Calculated properties

Compound, Space group, System, Theory, Remark, Result
SrNiSeO6, "P312, No. 149", on the lattice of SrNiTeO6, r²SCAN, -, bulk modulus 84 GPa
Mg2Cd5STe6, "Cm, No. 8", -1% uniaxial strain along [010], GGA-PBEsol, -, mean electron effective mass 0.10 m_e
Pt3AgAu, "P1, No. 1", -, EAM (force field), -, volume 16 Å³/atom
SrCaCu4O6, "P21/m, No. 11", -, r²SCAN, doubtful: two programs disagree under PBEsol, lattice constant b 9.908 Å; lattice constant c 8.846 Å